Simulation summary

formula & space group & theory & remark & mixing energy relative to InGa₂P₃ and InGa₂Sb₃ in the Cmc21 structure [meV atom⁻¹] \\
\hline
In₂Ga₄SbP₅ & Cm & DFT (LDA) & doubtful: it includes the strain energy of another functional's geometry & 41.48 \\
In₂Ga₄Sb₅P & Cm & DFT (LDA) & doubtful: it includes the strain energy of another functional's geometry & 27.98 \\